Crystal & System & Functional & Remark & Result \\
\hline
gas-phase reaction ZnCl(NEt2) → Zn(NEt2) + Cl & - & PBE0-D3(BJ) & - & bond dissociation enthalpy at 298 K 447.5 kJ/mol; reaction entropy at 298 K and 1 bar 136 J/(mol K) \\
the gas-phase reaction IrCl(CO)2 → Ir(CO)2 + Cl & - & ωB97M(2)//PBE0-D3(BJ) & not checked against measurements; spin-orbit coupling is treated only roughly & bond dissociation enthalpy at 298 K 389.6 kJ/mol \\
gas-phase reaction BMe2(NH2) → BMe(NH2) + Me & - & ωB97M-V//PBE0-D3(BJ) & not checked against measurements & bond dissociation enthalpy at 298 K 441.6 kJ/mol; Gibbs energy of reaction at 298 K and 1 bar 392 kJ/mol; Gibbs energy of reaction at 500 K and 1 bar 357 kJ/mol; Gibbs energy of reaction at 700 K and 1 bar 323 kJ/mol \\
gas-phase reaction Sr(dmp)2 → Sr(dmp) + dmp & dmp: 3-dimethylaminopropyl & PBE0-D3(BJ) & not checked against measurements & bond dissociation enthalpy at 298 K 230.7 kJ/mol; reaction entropy at 298 K and 1 bar 202 J/(mol K) \\
gas-phase reaction WOF4(CO) → WOF4 + CO & - & ωB97M(2)//PBE0-D3(BJ) & this method missed its lab check & bond dissociation enthalpy at 298 K 34.6 kJ/mol \\
gas-phase reaction GeH3(OiPr) → GeH2(OiPr) + H & - & CCSD(T)//PBE0-D3(BJ) & - & bond dissociation enthalpy at 298 K 349.6 kJ/mol \\
gas-phase reaction GaEtCl2 → GaCl2 + Et & - & r²SCAN-D4//PBE0-D3(BJ) & not checked against measurements & bond dissociation enthalpy at 298 K 271.1 kJ/mol \\
the gas-phase reaction NH2I → NHI + H & - & ωB97M-V//PBE0-D3(BJ) & not checked against measurements & bond dissociation enthalpy at 298 K 400.3 kJ/mol; Gibbs energy of reaction at 298 K and 1 bar 366 kJ/mol; Gibbs energy of reaction at 500 K and 1 bar 342 kJ/mol; Gibbs energy of reaction at 700 K and 1 bar 317 kJ/mol \\
gas-phase reaction Hf(iPr)(OMe)3 → Hf(OMe)3 + iPr & - & CCSD(T)//PBE0-D3(BJ) & not checked against measurements & bond dissociation enthalpy at 298 K 282.2 kJ/mol \\
gas-phase reaction RuCpEt(CO)2 → RuCpEt(CO) + CO & - & r²SCAN-D4//PBE0-D3(BJ) & this method missed its lab check & bond dissociation enthalpy at 298 K 174.4 kJ/mol \\
gas-phase reaction MoCl(NH2)4 → Mo(NH2)4 + Cl & - & CCSD(T)//PBE0-D3(BJ) & - & bond dissociation enthalpy at 298 K 329.8 kJ/mol \\
gas-phase reaction SnCl2 → SnCl + Cl & - & CCSD(T)//PBE0-D3(BJ) & spin-orbit coupling is treated only roughly & bond dissociation enthalpy at 298 K 372.3 kJ/mol \\
the gas-phase reaction GeCl3(OtBu) → GeCl3 + OtBu & - & CCSD(T)//PBE0-D3(BJ) & not checked against measurements & bond dissociation enthalpy at 298 K 376.9 kJ/mol \\
gas-phase reaction SnCl → Sn + Cl & - & PBE0-D3(BJ) & spin-orbit coupling is treated only roughly & bond dissociation enthalpy at 298 K 366.0 kJ/mol; reaction entropy at 298 K and 1 bar 80 J/(mol K) \\
gas-phase reaction WO(NMe2)4 → WO(NMe2)3 + NMe2 & - & ωB97M(2)//PBE0-D3(BJ) & not checked against measurements & bond dissociation enthalpy at 298 K 229.8 kJ/mol \\
gas-phase reaction TaO(NH2)3 → TaO(NH2)2 + NH2 & - & ωB97M(2)//PBE0-D3(BJ) & not checked against measurements; a structure keeps a stray imaginary mode & bond dissociation enthalpy at 298 K 430.9 kJ/mol \\
the gas-phase reaction In(NMe2)(OH)2 → In(NMe2)(OH) + OH & - & ωB97M(2)//PBE0-D3(BJ) & not checked against measurements & bond dissociation enthalpy at 298 K 359.5 kJ/mol \\
gas-phase reaction RhCp(chd) → RhCp + chd & chd: 1,3-cyclohexadiene & ωB97M(2)//PBE0-D3(BJ) & not checked against measurements & bond dissociation enthalpy at 298 K 371.5 kJ/mol \\
gas-phase reaction Ga(NMe2)2(OH) → Ga(NMe2)2 + OH & - & CCSD(T)//PBE0-D3(BJ) & not checked against measurements & bond dissociation enthalpy at 298 K 442.6 kJ/mol \\
gas-phase reaction BHCl2 → BHCl + Cl & - & r²SCAN-D4//PBE0-D3(BJ) & not checked against measurements & bond dissociation enthalpy at 298 K 498.5 kJ/mol \\
gas-phase reaction SnMe3(OEt) → SnMe3 + OEt & - & CCSD(T)//PBE0-D3(BJ) & not checked against measurements & bond dissociation enthalpy at 298 K 352.5 kJ/mol \\
gas-phase reaction GaBr3(py) → GaBr3 + pyridine & py: pyridine & ωB97M(2)//PBE0-D3(BJ) & this method missed its lab check & bond dissociation enthalpy at 298 K 140.2 kJ/mol \\
gas-phase reaction Ru(dmp)2 → Ru(dmp) + dmp & dmp: 3-dimethylaminopropyl & CCSD(T)//PBE0-D3(BJ) & not checked against measurements; a ground state's spin is unsure; a large T1 diagnostic & bond dissociation enthalpy at 298 K 411.4 kJ/mol \\
the gas-phase reaction ZrF2(OH)2 → ZrF(OH)2 + F & - & PBE0-D3(BJ) & not checked against measurements & bond dissociation enthalpy at 298 K 635.1 kJ/mol; reaction entropy at 298 K and 1 bar 133 J/(mol K) \\